Computed values

Compound & Symmetry & Functional & Formation energy [eV/atom] \\
\hline
trigonal ordered Sr$_{0.5}$Ca$_{0.5}$PdGa & No. 164 & GGA-PBEsol & -0.7 \\